Computed values

compound	space group	functional	energy relative to the P3m1 structure [meV/atom]
4H-SiC	P63mc	non-SCC DFTB (tight binding)	-93.47